Cd on Ge's site in rutile GeO2 (space group P42/mnm) (charge -1, spin 1/2, about D2h symmetry, nucleus: Ge with 6 O at 1.87 to 1.91 Å, 5.76 Å from the atom with the most spin, mean of 2 alike) was studied in HSE06 hybrid DFT (remark: the isotropic part lacks core polarization), where its ⁷³Ge principal hyperfine coupling constant of smallest magnitude equals 1.14 MHz, its ⁷³Ge principal hyperfine coupling constant of intermediate magnitude equals 1.19 MHz and its principal component of A(⁷³Ge) with the largest absolute value equals 1.21 MHz.
A germanium–calcium defect pair (Ge_Al–Ca_Al) in sapphire (Al2O3) (charge -1, spin 1/2, about C3 symmetry, nucleus: Ge with 6 O at 2.02 to 2.05 Å, part of the defect and with the most spin) was studied in HSE06 hybrid DFT (remark: this charge is never the stable one; the isotropic part lacks core polarization), where its ⁷³Ge principal hyperfine coupling constant of smallest magnitude equals -1601 MHz, its ⁷³Ge principal hyperfine coupling constant of intermediate magnitude equals -1601 MHz and its principal component of A(⁷³Ge) with the largest absolute value equals -1607 MHz.
Within HSE06 hybrid DFT, a substitutional copper atom in diamond-cubic Ge (at the measured lattice, charge -2, spin 1/2, about Cs symmetry, nucleus: Ge with 1 Cu at 2.35 Å and 3 Ge at 2.44 to 2.46 Å, with the most spin) (remark: probably depends on the cell's size; sensitive to the k-mesh; the isotropic part lacks core polarization) is found to have a ⁷³Ge principal hyperfine coupling constant of smallest magnitude of -80.9 MHz, a ⁷³Ge principal hyperfine coupling constant of intermediate magnitude of -81.6 MHz and a principal component of A(⁷³Ge) with the largest absolute value of -111 MHz.
Within HSE06 hybrid DFT, a germanium–aluminum defect pair (Ge_Si–Al_Si) in 4H-CSi (4H polytype, charge 0, spin 1/2, on the hexagonal site of Si and the hexagonal site of Si, about C1 symmetry, nucleus: Ge with 4 C at 1.95 to 1.98 Å, part of the defect, 4.84 Å from the atom with the most spin) (remark: probably depends on the cell's size; the isotropic part lacks core polarization) is found to have a ⁷³Ge principal hyperfine coupling constant of smallest magnitude of 8.00 MHz, a ⁷³Ge principal hyperfine coupling constant of intermediate magnitude of 13.4 MHz and a principal component of A(⁷³Ge) with the largest absolute value of 13.8 MHz.